Calculated properties

URuAl₅ [P4/mmm] by r2SCAN (remark: not the ground state; doubtful) → volume 18.1 Å³ per atom